crystal & symmetry & case & functional & remark & result \\
\hline
niobium tungsten molybdenum silicide (NbWMo$_{2}$Si$_{8}$) & P4/mmm, No. 123 & - & MS0 & - & energy of formation -0.25 eV/atom \\
Pb$_{3}$S$_{2}$Se$_{2}$Zn & Pmm2, No. 25 & - & r²SCAN & - & volume 26.4 Å³/atom \\
V-W compound V$_{3}$W$_{5}$ & Im$\bar{3}$m, No. 229 & lattice parameters set to Ta$_{3}$W$_{5}$ values & OFR2 & - & density of states within about 0.2 eV of the Fermi level 0.705 states/eV per atom \\
tungsten gold tin carbide (W$_{4}$AuSnC$_{2}$) & P$\bar{6}$m2, No. 187 & - & r2SCAN+SOC & - & volume 14.4 Å³/atom \\
Rb$_{3}$SeTaTe$_{3}$ & R3m, No. 160 & - & r²SCAN & - & mean electron mass 1.00 m_e \\
Sc-Hf-Ir compound Sc$_{2}$HfIr$_{2}$ & P$\bar{3}$m1, No. 164 & - & r²SCAN & - & lattice constant a 4.475 Å; lattice constant c 5.680 Å; density 11.01 g/cm³; mean distance to the nearest neighbour 2.759 Å; shortest distance from Sc to its first shell of neighbours 2.790 Å; longest distance from Sc to its first shell of neighbours 3.244 Å \\
lithium potassium molybdenum oxide (LiKMoO$_{4}$) & I$\bar{4}$, No. 82 & - & BEEF-vdW & - & energy of formation -2.22 eV/atom \\
HgIn$_{4}$P$_{4}$Se & R3m, No. 160 & - & GAM & - & energy of formation -0.07 eV/atom \\
Li2TlI3 & P-4m2 & - & PET-MAD-S 1.6 (machine-learned potential) & - & bulk modulus 16 GPa \\
Ni2AuSn2 & P3m1 & at 3 GPa & PBEsol+DMFT & - & largest lasting moment of a d shell in the paramagnet 0.058 μB; largest instantaneous moment of a d shell 0.952 μB; mass enhancement of the quasiparticles 1.204 \\
rhombohedral elemental antimony & R$\bar{3}$m, No. 166 & +1.5% equibiaxial strain in (10$\bar{1}$0) & r2SCAN+SOC & - & density of states within about 0.2 eV of the Fermi level 0.060 states/eV per atom \\
bismuth gold telluride (BiAuTe$_{2}$) & R$\bar{3}$m, No. 166 & - & r²SCAN & doubtful & hole mass (harmonic mean over directions) 0.582 m_e \\
lithium sodium niobium selenide (Li$_{2}$NaNbSe$_{4}$) & I$\bar{4}$2m, No. 121 & - & PBEsol & - & density 4.034 g/cm³; mean distance to the nearest neighbour 2.554 Å; lattice constant a 6.656 Å; mean distance from the Li site to its 14 nearest neighbours 3.374 Å \\
Ag$_{2}$GeMgS$_{4}$ & P$\bar{4}$2m, No. 111 & lattice parameters set to MgAg$_{2}$SnS$_{4}$ values & HSE06 & - & calculated band gap 1.66 eV \\
rubidium beryllium chloride (RbBeCl$_{3}$) & Cmc2$_{1}$, No. 36 & uniaxial [001] strain of +0.8% & PET-OMat-S (machine-learned potential) & - & volume 29.4 Å³/atom \\
Zr3TaN & Pm-3m & - & HSE06 & - & lowest optical phonon at the zone centre (negative if imaginary) 124.8 cm⁻¹ \\